First-principles data

## NiFe3Mn4 (P-4m2, no. 115)
HSE06 results
calculated electronic band gap: 0.00 eV